Crystal, Symmetry, Case, Functional, Remark, "Near-Fermi-level density of states (DOS, window half-width ≈ 0.2 eV) [states/eV per atom]"
cubic MoAl, Fd-3m, "(001) surface, 6.2 Å thick layer", TM, -, 0.615
orthorhombic SrGa2Al, Pnma, "(010) surface, 10.4 Å thick layer", PBEsol, doubtful, 0.430
monoclinic Ba2YS3, C2/m, "(010) surface, 18.9 Å thick layer", SG4, -, 0.328
tetragonal VMo, P4/nmm, "(110) surface, 10.8 Å thick layer", LDA, -, 0.930
cubic BaPdIn, P213, "(001) surface, 10.7 Å thick layer", HSE06, -, 0.520
Pd2Au8Ag, -, "(110) slab, slab thickness of about 8 Å, surface indexed in the ordered cell", N12, -, 0.284
tetragonal TaNbSn, I4mm, "(100) surface, 8.8 Å thick layer", r2SCAN, -, 0.662
PdAgF4, -, "(100) slab, ~11 Å thick ({110} of the parent tetragonal lattice), outermost F replaced by Cl", PBEsol, -, 0.512
orthorhombic Ba2CuZn, Amm2, "(010) surface, 14.0 Å thick layer", r2SCAN, -, 0.812
tetragonal La5Zn4Al, P4/mmm, "(110) surface, 10.4 Å thick layer", HSE06, -, 0.718
ordered W0.5Mo0.5Pt2, -, "(110) slab, ~8 Å thick, outermost Mo replaced by Fe", PBEsol, doubtful, 0.967
MgHfBi, -, "(100) slab, ~11 Å thick ({110} of the parent tetragonal lattice), outermost Mg replaced by Hg", optPBE-vdW, -, 0.402
orthorhombic Nb2CN, Cmc21, "(110) surface, 12.4 Å thick layer", r2SCAN, -, 0.451
orthorhombic ZrTiPt2Si2, Pmc21, "(010) surface, 22.3 Å thick layer", v2-sregTM, -, 0.459
TaSn3SSe7, Pm, "sheet, 1 layer", optB88-vdW, -, 0.160
RuRh4Al5, P4/mmm, "(101) surface, 5.8 Å film", PBEsol, -, 0.633